{"compound": "La16TbIr15O48", "space_group": "P1", "method": "r2SCANh", "heat of formation [eV per atom]": -2.3}
{"compound": "CsIn2GaTh3Te3", "space_group": "C2/m", "method": "hybrid DFT (HSE06)", "calculated VBM–CBM gap [eV]": 0.0}
{"compound": "Ti-V-Ru compound Ti3V2Ru2", "space_group": "#166", "method": "DFT (r2SCAN)", "D_calc [g/cc]": 7.32, "formation energy ΔEcp relative to the most competing phases [meV atom⁻¹]": -11, "E_coh [eV per atom]": 5.65, "total density of states (TDOS) at EF [per eV per atom]": 0.46}
{"compound": "cubic cobalt(II,III) oxide", "method": "r2SCAN+U", "calculated minimum direct energy gap [eV]": 2.47}